First-principles data

compound & case & functional & remark & initial-state O 1s binding-energy shift (relative to its element's mean in the defect-free film) [eV] & initial-state O 1s binding-energy shift (relative to the same atom without the defect) [eV] \\
\hline
amorphous phase of InGaZnO4 (270 K/ps quench) & O atom (neighbours Zn at 2.01 Å (which has 3 O), Ga at 2.02 Å (4 O), Zn at 2.08 Å (4 O), In at 2.19 Å (5 O); 2.51 Å from the defect) at an O vacancy holding one H (charge +1; as H on metal; the missing O was bonded to 1 In, 1 Ga and 1 Zn; nearest metals Ga at 1.8 Å, Zn at 1.9 Å, In at 2.2 Å, Zn at 3.2 Å and Ga at 3.2 Å) & DFT-r2SCAN & not checked against measurements; a learned potential made the glass; without the cell's charged background, about 0.2 eV higher per unit of positive charge; with the core hole its sign may differ & 0.04 & 0.54 \\